First-principles data

## hexagonal actinium nitride (P63mc)
MACE-MPA-0 (machine-learned potential) results
atomic volume: 25.1 Å^3/atom